Calculated properties

low-density non-crystalline InGaZnO4 (mass density 4.75 g/cm³), O atom (bonded to 2 In and 1 Ga at 1.85 to 2.11 Å), defect-free, quenched sample 5 / r²SCAN with semicore states (remark: such values missed their lab check; a learned potential made the glass) / electric quadrupole coupling constant C_Q of the O-17 nucleus: 5.46 MHz